DD-PBE0 on HSE06 geometries predicts that a zinc–cadmium defect pair (Zn_Ga–Cd_Ga) in wurtzite gallium(III) nitride (P6₃mc, no. 186) (charge 0, spin 1, about C1 symmetry, nucleus: Ga with 4 N at 1.94 to 1.95 Å, 4.77 Å from the atom with the most spin) has a ⁶⁹Ga quadrupole coupling constant of 10.1 MHz and a Voronoi atomic spin population ρ of -0.005 electrons.
HSE predicts that a vacancy of O next to a vacancy of O in beta-Ga2O3 (C2/m) (charge +1, spin 1/2, on the O site with 3 Ga at a mean 1.91 Å and the O site with 3 Ga at a mean 1.87 Å, about C1 symmetry, nucleus: Ga with 3 O at 1.87 to 1.91 Å and 1 Ga at 2.56 Å, 2.56 Å from the atom with the most spin) (remark: this charge is never the stable one) has a ⁶⁹Ga quadrupole coupling constant of 28.5 MHz, a quadrupole asymmetry parameter of 0.29, a Voronoi atomic spin population ρ of 0.135 electrons, a s-orbital spin population in the atom's PAW sphere of 0.045 electrons, a l = 1 component of the spin population in the atom's PAW sphere of 0.041 electrons and an integrated d spin density inside the atomic PAW sphere of 0.001 electrons.